DFT results

Q: What does r²SCAN on HSE06 geometries give for a Fe interstitial (Fe_i) in GaN (charge +1, spin 3/2, about C3v symmetry, nucleus: N with 4 Ga at 1.95 to 2.00 Å, 2.47 Å from the atom with the most spin, mean of 3 alike) (remark: in a test radical the isotropic part was over 25% off the all-electron value)?
A: The isotropic ¹⁴N hyperfine coupling a is 5.93 MHz and the axial ¹⁴N hyperfine coupling b (A∥ = a + 2b) is 0.82 MHz.

Q: What does DD-PBE0 on HSE06 geometries give for interstitial O in beta-Si3N4 in P63/m (charge +1, spin 1/2, about C1 symmetry, nucleus: N with 3 Si at 1.75 Å, 2.72 Å from the atom with the most spin)?
A: The isotropic ¹⁴N hyperfine coupling a is 6.76 MHz, the axial ¹⁴N hyperfine coupling b (A∥ = a + 2b) is 3.66 MHz, the quadrupole coupling eQVzz/h of ¹⁴N is -1.84 MHz and the net spin on the atom (in its Voronoi cell) is 0.062 electrons.

Q: What does HSE06 give for F on O's site next to a vacancy of Si in Si2N2O in Cmc21 (charge -1, spin 1, about C1 symmetry, nucleus: N with 2 Si at 1.69 to 1.71 Å, 3.04 Å from the atom with the most spin)?
A: The isotropic ¹⁴N hyperfine coupling a is 20.9 MHz, the axial ¹⁴N hyperfine coupling b (A∥ = a + 2b) is 17.7 MHz, the quadrupole coupling eQVzz/h of ¹⁴N is 4.87 MHz, the field-gradient asymmetry η is 0.61, the net spin on the atom (in its Voronoi cell) is 0.778 electrons and the net s spin on the atom (in its PAW sphere) is 0.024 electrons.

Task: estimate the DD-PBE0 on HSE06 geometries result for an As-for-N substitution (As_N) in AlN (charge +2, spin 1, about Cs symmetry, nucleus: N with 4 Al at 1.85 to 1.91 Å, 3.13 Å from the atom with the most spin, mean of 2 alike).
Answer: isotropic ¹⁴N hyperfine coupling a 4.10 MHz, axial ¹⁴N hyperfine coupling b (A∥ = a + 2b) 2.74 MHz, quadrupole coupling eQVzz/h of ¹⁴N -0.47 MHz and net spin on the atom (in its Voronoi cell) 0.099 electrons

Q: What does HSE06 give for a C-for-N substitution (C_N) in h-BN in #194 (at the measured lattice, charge 0, spin 1/2, about D3h symmetry, nucleus: N with 3 B at 1.44 to 1.45 Å, 4.35 Å from the atom with the most spin, mean of 3 alike)?
A: The isotropic ¹⁴N hyperfine coupling a is 0.34 MHz, the axial ¹⁴N hyperfine coupling b (A∥ = a + 2b) is 0.36 MHz, the quadrupole coupling eQVzz/h of ¹⁴N is 0.10 MHz, the field-gradient asymmetry η is 0.05, the net spin on the atom (in its Voronoi cell) is 0.007 electrons and the net p spin on the atom (in its PAW sphere) is 0.005 electrons.

Task: estimate the DD-PBE0 on HSE06 geometries result for N on O's site next to N on O's site in alpha-quartz SiO2 in P3221 (charge -1, spin 1/2, about C1 symmetry, nucleus: N with 2 Si at 1.63 to 1.64 Å, part of the defect, 2.68 Å from the atom with the most spin) (remark: HSE06, which gave the structure, may spread the hole too far).
Answer: isotropic ¹⁴N hyperfine coupling a 7.68 MHz, axial ¹⁴N hyperfine coupling b (A∥ = a + 2b) 16.2 MHz, quadrupole coupling eQVzz/h of ¹⁴N -2.29 MHz and net spin on the atom (in its Voronoi cell) 0.311 electrons